## Ir(111)-(2×2)-O (θ = 1/4, fcc sites), surface Ir atom (bonded to 9 Ir, and to Co of the adsorbate; 1.2 Å below the adsorbate-free surface's top heavy atom) beside intact adsorbed CoCp(CO)2, coverage 0.98 × 10¹⁴ cm⁻²
r2SCAN ΔSCF on r2SCAN+rVV10 geometries results
remark: its lab check passed, but had no case like this; at best metastable, as a reacted form is lower; a bond of the surface opens
EB(Ir 4f7/2) (EF = 0, calibrated to one experimental line): 60.29 eV
Ir 4f7/2 BE shift from the substrate signal: -0.52 eV
initial-state contribution to the Ir 4f7/2 core-level shift relative to the substrate peak: -0.50 eV
final-state (screening) contribution to the Ir 4f7/2 binding energy shift from the substrate line: -0.02 eV